First-principles data

Compound; Symmetry; Case; Theory; Frequency below which heat is carried in 100 nm grains (50%) [cm-1]; Frequency below which heat is carried in 100 nm grains (90%) [cm-1]
Ba4 In2 S5 Se2; P4/mbm, No. 127; 300 K; r2SCAN+rVV10; 40; 99
Hf1 O6 V2; C2/m, No. 12; 300 K; r2SCAN+U; 78; 399
Au1 O3 Sb1; C2/m, No. 12; 300 K; r²SCAN; 93; 222
α-dysprosium(III) sulfide; -; 600 K; r²SCAN; 58; 136
Mg2Al4Si5O18; Cccm; at 300 K; r²SCAN; 83; 267
CaFe₂O₄ (calcium ferrite); Cmcm, No. 63; 300 K; r2SCAN+U; 118; 299
ZrGeTeSe3; Cmc21; at 300 K; r2SCAN+rVV10; 50; 99
Be1 Se4 Zn3; P4̄3m, No. 215; 600 K; r²SCAN; 62; 112
quartz-type boron phosphate; P3₁21, No. 152; 300 K; r²SCAN; 143; 356
Ga2 In1 Sb3; Cc, No. 9; 600 K; r2SCAN+rVV10; 45; 106
YBO₃ (yttrium borate); Cmcm, No. 63; 300 K; r²SCAN; 96; 265
Cu1 Ni2 O8 P2; P2₁/c, No. 14; 300 K; r2SCAN+U; 87; 195
Mg1 O4 Te1; P2/c, No. 13; 600 K; r²SCAN; 105; 377
VO₂ (vanadium dioxide); I4/m, No. 87; 300 K; r2SCAN+U; 114; 272
BeP₂ (beryllium diphosphide); P2₁/c, No. 14; 300 K; r²SCAN; 142; 255
NaH (sodium hydride); Fm3̄m, No. 225; 300 K; r²SCAN; 138; 188
SrCaFe2As2F2; P4mm; at 300 K; r²SCAN; 81; 229
Mn1 O6 Se1 Sr1; P312, No. 149; 600 K; r2SCAN+U; 99; 360
Cl1 La1 O4 S1; P2₁/c, No. 14; 300 K; r²SCAN; 60; 226
Cs2 F6 Tc1; P3̄m1, No. 164; 300 K; r²SCAN; 45; 191
Na2PdCl4; P4/ncc; at 300 K; r²SCAN; 33; 103
Fe1 In2 O6 Sc1; R3, No. 146; 600 K; r2SCAN+U; 84; 224
Cl5 La2; P2₁/m, No. 11; 600 K; r2SCAN+rVV10; 47; 98
cubic ZnIn2S4; Fd-3m; at 300 K; r²SCAN; 54; 142
Ca4BiNTe; Cmcm; at 600 K; r2SCAN+rVV10; 48; 285
Ag1 F6 Tl1 Zn1; P3̄1c, No. 163; 300 K; r²SCAN; 33; 197
Fe2 O5 Sr3; Immm, No. 71; 300 K; r2SCAN+U; 98; 282
Be1 Li2 Si1 Te4; I4̄, No. 82; 600 K; r2SCAN+rVV10; 41; 91
ilmenite-type LiAsO3; R-3; at 600 K; r²SCAN; 112; 237
Gd1 Pt1 Sb1; F4̄3m, No. 216; 300 K; r²SCAN; 67; 144
CoSc2O4; Fd-3m; at 600 K; r2SCAN+U; 97; 252
Ga4 O9 V2; P3̄c1, No. 165; 600 K; r2SCAN+U; 98; 259